Calculated properties

With MS1, we obtain for TaMo₅Ir₆ (space group Pmm2) (remark: doubtful: it includes the strain energy of another functional's geometry) an energy of mixing ΔE_mix (reference states: MoIr and TaIr, both in space group Pmma) of -7.822 meV/atom.